Q: What does RPBE//rev-vdW-DF2 give for Si2H6(ad) → 2 SiH3(ad) on Mo(110) (N(CH3)2 precoverage: 4.5 nm⁻²) (1.12 nm² of surface per periodic cell) (remark: the layer rearranges into a higher form than its reference, and a lower one may exist; only an estimate, as no saddle converged)?
A: The reverse activation barrier from the separately adsorbed products is 3.34 eV.